We ran PBE on the zirconium hafnium oxide Zr2HfO6 [#164] and found that its atomic volume is 11.1 Å3/atom.
We ran MACE-MPA-0 (machine-learned potential) on the hafnium chromium nitride Hf3Cr2N5 [#166] and found that its atomic volume is 10.3 Å3/atom.